formula  space group  functional  computed band-gap energy [eV]
cesium calcium tribromide  P4/mbm, no. 127  HSE06  5.71
Cd6HfO8  Fm-3m, no. 225  DD-RSH-CAM  2.48